{"compound": "HCl on amorphous SiO₂ with 4.1 OH/nm²", "system": "coverage 0.69 per nm², intact", "method": "r2SCAN+rVV10", "remark": "this method missed its lab check; one small patch, and a learned potential made the glass; the surface is metastable, as it has a lower form", "adsorption energy (negative if bound) [eV]": -0.52}
{"compound": "NH3 adsorbed on bare monoclinic ZrO2(-111)", "system": "coverage 0.75 per nm², intact", "method": "RPBE-D3//r2SCAN+rVV10", "adsorption energy (negative if bound) [eV]": -1.13}
{"compound": "clean α-Al₂O₃(11̄02) with an adsorbed Cl atom", "system": "coverage 0.82 per nm²", "method": "RPBE-D3//r2SCAN+rVV10", "remark": "not checked against measurements", "adsorption energy (negative if bound) [eV]": -1.47, "adsorption energy (against half a free Cl2 molecule) [eV]": -0.17}
{"compound": "atomic H adsorbed on chlorinated monoclinic HfO2(-111), with 2.3 terminal Cl and 6.9 bridging Cl per nm²", "system": "coverage 0.76 per nm²", "method": "ωB97M-V//r2SCAN+rVV10", "remark": "not checked against measurements", "adsorption energy (negative if bound) [eV]": -0.58, "adsorption energy (against half a free H2 molecule) [eV]": 1.78}
{"compound": "MoOBr₂/Mo(321)", "method": "optB88-vdW//rev-vdW-DF2", "remark": "the same calculation in rev-vdW-DF2 missed its lab check; a pose with a barely broken bond is lower; some starts fell apart, so it may be short-lived", "adsorption energy (negative if bound) [eV]": -6.35, "formation energy (against Mo(s), HBr(g), H2O(g) and H2(g)) [eV]": -5.73}
{"compound": "SiHCl₃ adsorbed on Cl-terminated Si(100)-(2×1) with one Cl per dimer atom", "system": "coverage 0.85 per nm², intact", "method": "ωB97M-V//r2SCAN+rVV10", "remark": "not checked against measurements", "adsorption energy (negative if bound) [eV]": -0.31}
{"compound": "Al(CH₃CH(CH₂)CH₃)3 adsorbed on Al/Ni-terminated NiAl(110)", "method": "r2SCAN+rVV10//rev-vdW-DF2", "remark": "the same calculation in rev-vdW-DF2 missed its lab check; some starts fell apart, so it may be short-lived", "adsorption energy (negative if bound) [eV]": -1.38, "formation energy (against Al(s), CH4(g) and H2(g)) [eV]": 7.39}
{"compound": "imidazole adsorbed on TiN(111), with a full layer of O in the places of the next N", "system": "coverage 1.08 per nm², intact", "method": "r2SCAN+rVV10", "remark": "not checked against measurements; an idealized termination; a bond of the surface opens", "adsorption energy (negative if bound) [eV]": -0.93}
{"compound": "N₂ on Rh(111) with 6.0 preadsorbed N atoms per nm²", "system": "1.01 nm² cell", "method": "r2SCAN+rVV10//rev-vdW-DF2", "remark": "the same calculation in rev-vdW-DF2 missed its lab check on clean surfaces; the layer has a lower arrangement that the search missed; the slab's lower magnetic state isn't used", "adsorption energy (negative if bound) [eV]": -0.71, "change in adsorption energy from the clean surface (positive if weaker) [eV]": 0.05}
{"compound": "Ru(cymene)(chd) adsorbed on Ru(0001) precovered with 10.1 H per nm²", "system": "1.59 nm² cell, chd: 1,3-cyclohexadiene, cymene: p-cymene", "method": "optB88-vdW//rev-vdW-DF2", "remark": "the same calculation in rev-vdW-DF2 missed its lab check on clean surfaces; the search may have missed a lower arrangement of the layer", "adsorption energy (negative if bound) [eV]": -1.40, "change in adsorption energy from the clean surface (positive if weaker) [eV]": 0.36}
{"compound": "SiI₂(CH₃)₂/Cu(111)", "method": "r2SCAN+rVV10//rev-vdW-DF2", "remark": "the same calculation in rev-vdW-DF2 missed its lab check", "adsorption energy (negative if bound) [eV]": -0.99, "formation energy (against CH4(g), SiH4(g), HI(g) and H2(g)) [eV]": -2.18}
{"compound": "TaCl₅ adsorbed on a β-Si₃N₄(0001) surface terminated with 6.0 NH₂ nm⁻² and 6.0 NH nm⁻²", "system": "coverage 0.67 per nm², intact", "method": "ωB97M-V//r2SCAN+rVV10", "remark": "not checked against measurements; a bond of the surface opens", "adsorption energy (negative if bound) [eV]": -1.70}